An O atom (bonded to 4 Ga at 1.97 to 2.19 Å; 0.2 Å from the defect's centre; 1.4 Å into the GaN from the interface at the Ga face (0001) of GaN) at an N vacancy (charge 0; spin moment 1 μB; 1.3 Å into the GaN from the interface at the Ga face (0001) of GaN) in a stack of polar-oriented GaN with SiO2 overlayers was studied in r2SCAN ΔSCF on HSE06 geometries (remark: atoms' shifts narrowly missed their lab check; one small model of the interface; the mean of any spin-split line; atoms move off their sites), where its core-level O 1s binding-energy shift (relative to the same atom without the defect) equals 1.26 eV. Within HSE06 ΔSCF on r2SCAN geometries, a Si–Y defect pair (Si_Hf–Y_Hf) in tetragonal HfSiO4 in I4_1/amd (charge -1, atom: O with 2 Si at 1.63 to 1.72 Å and 1 Y at 2.25 Å, 1.7 Å from the defect) (remark: such values missed their lab check) is found to have a core-level O 1s binding-energy shift (relative to the perfect crystal) of 0.70 eV. Within HSE06 ΔSCF on r2SCAN geometries, an O atom (neighbours In at 2.14 Å (which has 5 O), In at 2.20 Å (5 O), In at 2.25 Å (4 O), In at 2.40 Å (6 O); 2.35 Å from the defect) at an O vacancy holding one H (charge -1; as H on metal; the missing O was bonded to 2 In and 1 Ga; nearest metals Ga at 1.5 Å, In at 2.0 Å, In at 2.6 Å, In at 3.2 Å and Ga at 3.2 Å) in amorphous indium-gallium oxide (2:1 In:Ga) (remark: not checked against measurements; a learned potential made the glass; it may ionize in a larger cell; metals trap two of the electrons, and in HSE06 such forms are almost never as stable as charge +1; without the cell's charged background, about 0.2 eV higher per unit of positive charge) is found to have a core-level O 1s binding-energy shift (relative to its element's mean in the defect-free film) of 0.04 eV. An O atom (neighbours Zn at 1.94 Å (which has 3 O), Zn at 2.03 Å (4 O), In at 2.19 Å (6 O), In at 2.28 Å (6 O); 2.77 Å from the defect) at an O vacancy holding one H (charge -1; as H on metal; the missing O was bonded to 4 Zn; nearest metals Zn at 1.8 Å, Zn at 1.8 Å, Zn at 2.0 Å, Zn at 2.1 Å and Zn at 2.9 Å) in amorphous indium-zinc oxide (1:2 In:Zn) was studied in r2SCAN ΔSCF (remark: not checked against measurements; a learned potential made the glass; it may ionize in a larger cell; metals trap two of the electrons, and in HSE06 such forms are almost never as stable as charge +1; without the cell's charged background, about 0.2 eV higher per unit of positive charge), where its core-level O 1s binding-energy shift (relative to its element's mean in the defect-free film) equals 0.23 eV. A Si–Y defect pair (Si_Hf–Y_Hf) in monoclinic HfO2 (charge -1, atom: O with 1 Si at 1.64 Å, 1 Hf at 2.22 Å and 1 Y at 2.33 Å, 1.6 Å from the defect) was studied in r2SCAN ΔSCF (remark: such values missed their lab check), where its core-level O 1s binding-energy shift (relative to the same site in the perfect crystal) equals 0.42 eV, its core-level O 1s binding-energy shift (relative to the mean over O's sites in the perfect crystal) equals 0.18 eV, its initial-state part of the O 1s shift (relative to the same site in the perfect crystal) equals 0.03 eV and its final-state (screening) part of the O 1s shift (relative to the same site in the perfect crystal) equals 0.39 eV. Within HSE06 ΔSCF, an O atom (bonded to 1 P at 1.64 Å and 1 Ge at 1.75 Å with an angle of 120°; bonded to the added P; 5.2 Å into the amorphous GeO2 from the interface) at a Ge dangling bond (backed by three O) with P in place of the Ge (charge 0; 5.1 Å into the amorphous GeO2 from the interface) in a stack of nitrided GeO2 layer on (001)-oriented Ge (remark: atoms' shifts narrowly missed their lab check; one small model of the interface) is found to have a core-level O 1s binding-energy shift (relative to the mean line inside the amorphous GeO2 without the defect) of 0.01 eV. Within PBEsol ΔSCF on r2SCAN geometries, a Ga–Si defect pair (Ga_Al–Si_Al) in alpha-Al2O3 (charge +1, atom: O with 1 Si at 1.75 Å, 2 Al at 1.90 to 2.00 Å and 1 Ga at 2.18 Å, 1.8 Å from the defect) (remark: such values missed their lab check) is found to have a core-level O 1s binding-energy shift (relative to the perfect crystal) of 0.65 eV. An O atom (bonded to C; O-C 1.14 Å) of intact adsorbed Ni(CO)4 on clean NiSi(010) surface (indexed in Pnma with b as the shortest axis) (coverage 0.89 × 10¹⁴ cm⁻²) was studied in RPBE ΔSCF on r2SCAN+rVV10 geometries (remark: not checked against measurements; the thin slab distorts; the surface is metastable, as it has a lower form; partly dissociated, with a bond stretched by over 18%; at best metastable, as a reacted form is lower; a charge-transfer final state, so the main line may lie higher), where its core-level O 1s binding-energy shift (relative to O bonded to C in gaseous Ni(CO)4, after adding the adsorbate-free surface's work function) equals -2.41 eV. An O atom (bonded to 3 W at 2.08 to 2.29 Å and 1 Zr at 2.22 Å; 1.4 Å from the defect's centre; 0.3 Å outside the electrode's outer plane that the polarization points towards) at a W vacancy (in the electrode's outer plane that the polarization points towards) in a stack of orthorhombic Hf0.5Zr0.5O2 MIM structure (W(001) electrodes, O excess of 6.0 atoms/nm²) was studied in LAK ΔSCF on r2SCAN geometries (remark: atoms' shifts narrowly missed their lab check; one small model of the interface; the stack has a lower, rebuilt form; includes a wider rearrangement of the stack; atoms move off their sites), where its core-level O 1s binding-energy shift (relative to the same atom without the defect) equals -0.60 eV. A Mg–Sc defect pair (Mg_Hf–Sc_Hf) in ordered Hf0.5Zr0.5O2 in Pc (polar orthorhombic phase, Hf and Zr in alternate (001) planes, charge -1, atom: O with 1 O at 1.50 Å, 1 Sc at 2.17 Å, 1 Mg at 2.29 Å and 2 Zr at 2.31 to 2.85 Å, 2.2 Å from the defect) was studied in r2SCAN ΔSCF (remark: such values missed their lab check), where its core-level O 1s binding-energy shift (relative to the same site in the perfect crystal) equals 2.11 eV, its core-level O 1s binding-energy shift (relative to the mean over O's sites in the perfect crystal) equals 1.89 eV, its initial-state part of the O 1s shift (relative to the same site in the perfect crystal) equals 2.01 eV and its final-state (screening) part of the O 1s shift (relative to the same site in the perfect crystal) equals 0.10 eV. Within r2SCAN ΔSCF, an O atom (bonded to 2 W at 2.08 to 2.23 Å, 1 Hf at 2.17 Å and 1 La at 2.79 Å; bonded to the added La; 1.7 Å into the monoclinic HfO2(010) from the electrode's outer plane) at La on Hf's site (2.7 Å into the monoclinic HfO2(010) from the electrode's outer plane) in a stack of monoclinic HfO2(010) between W(110) electrodes with 5.6 more O per nm² (remark: atoms' shifts narrowly missed their lab check; one small model of the interface; includes a wider rearrangement of the stack; atoms move off their sites) is found to have a core-level O 1s binding-energy shift (relative to the same atom without the defect) of -0.59 eV. Within r2SCAN ΔSCF on HSE06 geometries, an O atom (bonded to 3 Al at 1.79 to 1.83 Å; 3.2 Å from the defect's centre; 2.9 Å into the amorphous Al2O3 from the interface at the Ga face (0001) of Al0.25Ga0.75N) at a Ga dangling bond (backed by three N) with added F (charge 0; 0.2 Å into the Al0.25Ga0.75N from the interface at the Ga face (0001) of Al0.25Ga0.75N) in a stack of Al2O3 film on the Al0.25Ga0.75N(0001) substrate (remark: atoms' shifts narrowly missed their lab check; one small model of the interface; the glass has partly ordered) is found to have a core-level O 1s binding-energy shift (relative to the mean line inside the amorphous Al2O3 without the defect) of 0.01 eV. Within r2SCAN ΔSCF, an O atom (neighbours Ga at 1.84 Å (which has 4 O), Ga at 1.86 Å (4 O), Ga at 2.00 Å (4 O); 3.69 Å from the defect) at interstitial H (charge -1; as H on metal; nearest metals Ga at 1.7 Å, Zn at 1.8 Å, Ga at 2.7 Å, Ga at 3.1 Å and In at 3.2 Å) in amorphous In-Ga-Zn oxide (In:Ga:Zn = 2:3:1) (remark: not checked against measurements; a learned potential made the glass; usually not the lowest form at this charge; without the cell's charged background, about 0.2 eV higher per unit of positive charge) is found to have a core-level O 1s binding-energy shift (relative to its element's mean in the defect-free film) of 0.55 eV. An O atom (bonded to C, and to Cu of the surface; accepting an H bond from O) of intact adsorbed acetylacetone (enol) on bare Cu(100) (coverage 0.99 per nm²) was studied in RPBE ΔSCF on r2SCAN+rVV10 geometries (remark: not checked against measurements), where its core-level O 1s binding-energy shift (relative to O bonded to C in gaseous Hacac, after adding the adsorbate-free surface's work function) equals -2.01 eV. An O atom (bonded to C, and to Mo of the surface; one of 2 alike) of intact adsorbed dicobalt hexacarbonyl tert-butylacetylene on bare Mo(110) (coverage 0.65 per nm²) was studied in PBEsol ΔSCF on r2SCAN+rVV10 geometries (remark: not checked against measurements; partly dissociated, with a bond stretched by over 18%), where its core-level O 1s binding-energy shift (relative to O bonded to C in gaseous CCTBA, after adding the adsorbate-free surface's work function) equals -3.92 eV. Within HSE06 ΔSCF on r2SCAN geometries, an O atom (neighbours Zn at 1.92 Å (which has 4 O), Zn at 2.00 Å (4 O), In at 2.09 Å (5 O), Zn at 2.50 Å (4 O); 3.13 Å from the defect) at interstitial H (charge -1; as H on metal; nearest metals Zn at 1.6 Å, Ga at 2.9 Å, In at 3.0 Å, Zn at 3.0 Å and In at 3.5 Å) in amorphous In-Ga-Zn oxide (In:Ga:Zn = 2:1:2) (remark: not checked against measurements; a learned potential made the glass; usually not the lowest form at this charge; without the cell's charged background, about 0.2 eV higher per unit of positive charge) is found to have a core-level O 1s binding-energy shift (relative to its element's mean in the defect-free film) of -0.27 eV. Within LAK ΔSCF on r2SCAN geometries, an O atom (bonded to 2 Si at 1.64 to 1.76 Å and 1 Ti at 2.17 Å; 3.0 Å from the defect's centre; 2.1 Å into the amorphous SiO2 from the electrode's outer plane) at H on O's site (2.0 Å into the amorphous SiO2 from the electrode's outer plane) in a stack of amorphous SiO2 film with TiN(001) top and bottom electrodes and 1.7 × 10¹⁴ cm⁻² of extra oxygen (remark: atoms' shifts narrowly missed their lab check; one small model of the interface) is found to have a core-level O 1s binding-energy shift (relative to the same atom without the defect) of -0.81 eV. An O atom (neighbours Ga at 1.87 Å (which has 4 O), Ga at 1.88 Å (4 O), Ga at 1.91 Å (3 O); 2.73 Å from the defect) at interstitial H (charge -1; as H on metal; nearest metals Ga at 1.6 Å, Zn at 2.2 Å, Zn at 2.8 Å, Ga at 2.9 Å and Ga at 3.0 Å) in amorphous gallium-zinc oxide (5:1 Ga:Zn) was studied in r2SCAN ΔSCF (remark: not checked against measurements; a learned potential made the glass; usually not the lowest form at this charge; without the cell's charged background, about 0.2 eV higher per unit of positive charge), where its core-level O 1s binding-energy shift (relative to its element's mean in the defect-free film) equals 0.73 eV. Within HSE06 ΔSCF on r2SCAN geometries, an O atom (neighbours In at 2.09 Å (which has 5 O), In at 2.18 Å (6 O), In at 2.22 Å (6 O), In at 2.27 Å (6 O)) in amorphous In2O3 (defect-free, quenched sample 7) (remark: not checked against measurements; a learned potential made the glass) is found to have a core-level O 1s binding-energy shift (relative to its element's mean in the defect-free film) of -0.04 eV. Within PBEsol ΔSCF on r2SCAN+rVV10 geometries, an O atom (in C2H6GaO3; bonded to 2 O) of the adsorbed product of the step O-GaMe2* + O3 → O-GaMe(OOOMe)* (earlier: GaMe3 binds at O-H and loses Me as CH4) on hydroxylated α-cristobalite SiO2(101) (single silanols, 4.9 OH/nm²) (coverage 0.61 × 10¹⁴ cm⁻²) (remark: not checked against measurements; the product may have lower forms; less sure, as electrons probably drifted into a level that the hole pulls down) is found to have a core-level O 1s binding-energy shift (relative to O bonded to 2 O in gaseous O3) of -7.11 eV. An O atom (neighbours Ga at 1.83 Å (which has 4 O), Zn at 1.93 Å (4 O), Zn at 1.93 Å (4 O)) in a-In–Ga–Zn–O with cation ratio In:Ga:Zn = 1:3:6 (defect-free, melt-quenched sample 7) was studied in LAK ΔSCF on r2SCAN geometries (remark: not checked against measurements; a learned potential made the glass), where its core-level O 1s binding-energy shift (relative to its element's mean in the defect-free film) equals -0.09 eV. Within PBEsol ΔSCF on r2SCAN geometries, Mg on Zr's site next to Ta on Zr's site in monoclinic ZrO2 in P21/c (charge -1, atom: O with 1 Ta at 1.99 Å, 1 Zr at 2.06 Å and 1 Mg at 2.12 Å, 2.0 Å from the defect) (remark: such values missed their lab check) is found to have a core-level O 1s binding-energy shift (relative to the same site in the perfect crystal) of -0.27 eV and a core-level O 1s binding-energy shift (relative to the mean over O's sites in the perfect crystal) of -0.49 eV. An O atom (neighbours In at 2.03 Å (which has 5 O), In at 2.05 Å (5 O), In at 2.08 Å (5 O); 3.04 Å from the defect) at interstitial H (charge -1; as H on metal; nearest metals Zn at 1.7 Å, Zn at 1.9 Å, In at 2.3 Å, Zn at 2.5 Å and Zn at 3.1 Å) in a-In–Ga–Zn–O with cation ratio In:Ga:Zn = 5:1:6 was studied in LAK ΔSCF on r2SCAN geometries (remark: not checked against measurements; a learned potential made the glass; usually not the lowest form at this charge; includes a lasting rearrangement of the glass; without the cell's charged background, about 0.2 eV higher per unit of positive charge), where its core-level O 1s binding-energy shift (relative to its element's mean in the defect-free film) equals -0.08 eV. An O atom (neighbours Zn at 1.93 Å (which has 4 O), Zn at 2.01 Å (3 O), Ga at 2.02 Å (4 O), Zn at 2.02 Å (4 O); 2.64 Å from the defect) at an O vacancy (charge 0; the missing O was bonded to 2 In, 1 Ga and 1 Zn; nearest metals In at 1.7 Å, Zn at 1.9 Å, Ga at 2.1 Å, In at 2.7 Å and Zn at 3.7 Å) in a-In–Ga–Zn–O with cation ratio In:Ga:Zn = 2:1:3 was studied in r2SCAN ΔSCF (remark: not checked against measurements; a learned potential made the glass), where its core-level O 1s binding-energy shift (relative to its element's mean in the defect-free film) equals 0.03 eV.